Computed values

Al₂SeS (space group R3m, rhombohedral), lead substituting for aluminum (next to 1 Al and 3 Se), on 1 of 14 sublattice sites; LDA (remark: doubtful: it includes the strain energy of another functional's geometry); substitution energy 2.12 eV
NdMn₆Ge₆ (space group P6/mmm, hexagonal); PBE; net magnetic moment μ 1.12 Bohr magnetons per atom
ScBiSb₂Se₃Te₃ (space group Pm, monoclinic), two-dimensional (2D) nanosheet, 2-layer slab; PBE+D3(BJ); cleavage energy 0.46 J m-2
AuIn₂ (space group Fm-3m, cubic); PBE; lattice constant a 6.689 Å; theoretical density 9.468 g/cm3; mean nearest-neighbour (NN) spacing 2.896 Å; minimum atomic pair distance r_min 2.896 Å [lab value: a = 6.51 Å (CaF2 type), density 10.3 g/cm³]
InGa2Sn3 (space group I-4m2); PET-OMAD-S (machine-learned potential); volume per atom 23.9 Å^3/atom
Pt2STe (space group R3m), sheet, 1 layer; PBE+D3(BJ); heat of formation -0.10 eV atom⁻¹
CsH₂PO₄ (cesium dihydrogen phosphate) (space group P2₁/m, monoclinic), germanium substituting for phosphorus, on 1 of 4 sublattice sites; PBE; maximum spin magnetic moment on a single atom 0.236 Bohr magnetons
K₂MnTe₂ (space group C2/c, monoclinic), silver substituting for manganese, on 1 of 6 sublattice sites; PBE; lattice constant a 10.25 Å; lattice parameter b 14.32 Å; cell length c 7.012 Å; avg. dopant–NN distance (4 neighbors) 2.873 Å; relative change in mean atomic volume -0.329 %
ScAlO₃ (scandium aluminate) (space group C2/m, monoclinic), (001) face, 19.2 Å slab; rigid-ion Morse (force field); surface energy γ 1.34 J m-2
SnGe (space group P3m1, trigonal), neutral vacant tin site (site 3 of 3), 24-atom supercell, Ge-rich conditions; PET-OMat-S (machine-learned potential); formation energy E_f 1.16 eV
KHg₂ (space group Imma, orthorhombic), (110) face, 10.8 Å slab; PBEsol (remark: doubtful); density of states within about 0.2 eV of the Fermi energy 0.448 states/eV per atom
cubic Laves phase ZrMo₂, tungsten substituting for zirconium, on 1 of 8 sublattice sites; r2SCAN; density of states within about 0.4 eV of the Fermi energy 0.588 states/eV per atom
GaAl4Sb5 (space group Imm2), (010) surface, 10.9 Å film; LDA; ionisation energy 4.96 eV
Hf₂V₂S₃Se₅, two-dimensional (2D) nanosheet; PBEsol; heat of formation -1.06 eV atom⁻¹
reidite (zirconium silicate), (001) face, 5.3 Å slab; PBE+rVV10L; electron affinity 3.32 eV
Li₁₈SbAs₅ (space group P-62m, hexagonal); PBEsol; theoretical density 2.596 g/cm3; mean nearest-neighbour (NN) spacing 2.559 Å; lattice constant a 7.637 Å; cell length c 7.868 Å; avg. distance from Sb to its 11 NNs 2.789 Å; avg. distance from As to its 11 NNs 2.721 Å
HfTiN₂ (space group P4/mmm, tetragonal), (110) face, 4.4 Å slab; PBE; workfunction 2.35 eV
Au (space group Fm-3m); PW91; density of states within about 0.4 eV of the Fermi energy 0.316 states/eV per atom
W₃MoSe₈ (space group Pmm2, orthorhombic), neutral vacant tungsten site (site 1 of 3), supercell of 24 atoms; vdW-DF-C09 (remark: doubtful: the moment doesn't fit the electron count, so bands are partly filled on this k-mesh); computed electronic gap between occupied and empty levels 0.000 eV
MoFePtNi (space group P4mm, tetragonal); PET-OMat-S (machine-learned potential); C44 134.7 GPa; Poisson's ratio (Hill) 0.302; speed of sound (longitudinal, polycrystalline) 5.335 km/s; aggregate shear-wave velocity V_S 2.840 km/s; Θ_D (elastic) 396.6 K
Cs2ReCl6 (space group Fm-3m); r2SCAN; maximum spin magnetic moment on a single atom 2.485 Bohr magnetons
PbSbAsO₆ (space group P312, trigonal), (11-20) face, 5.2 Å slab; vdW-DF (remark: doubtful: it includes the strain energy of another functional's geometry); surface energy γ 0.67 J m-2
TaNbO₅ (space group Cm, monoclinic), (010) face, 9.6 Å slab; AM05; electron affinity 3.94 eV
MgYTl (space group P-62m, hexagonal), (10-10) face, 6.5 Å slab; PBE; workfunction 3.22 eV
MgS (space group P3m1), neutral S-on-Mg antisite (site 7 of 8), 64-atom cell; MS2; computed widest band gap in the vicinity of the Fermi level 1.284 eV; computed electronic gap between occupied and empty levels 1.284 eV
In2GaAl3N6 (space group Cm), neutral In vacancy (site 2 of 2), 36-atom cell; PBEsol; total spin magnetic moment of the cell 3.001 Bohr magnetons; maximum spin magnetic moment on a single atom 0.451 Bohr magnetons
FeNi₄ (space group C2/m, monoclinic); MACE-MPA-0 (machine-learned potential); lowest optical phonon frequency at Γ (imaginary shown as negative) 147.9 1/cm
Al₁₂Ag₃Au (space group Im-3m, cubic); PBE; volume per atom 16.8 Å^3/atom
wurtzite gallium arsenide (space group P6₃mc, hexagonal); PBEsol; computed band gap E_g 0.38 eV [lab value: GaAs (zincblende, F-43m): band gap 1.4 eV]
Bi₃Sb (space group Cm, monoclinic), (010) face, 6.8 Å slab; PBEsol; workfunction 4.08 eV
Ca₃Ga₈ (space group Immm, orthorhombic); revPBE; density of states within about 0.4 eV of the Fermi energy 0.340 states/eV per atom
LaAu₃, (0001)-cut slab, roughly 7 angstroms thick; PBEsol; density of states within about 0.2 eV of the Fermi energy 0.342 states/eV per atom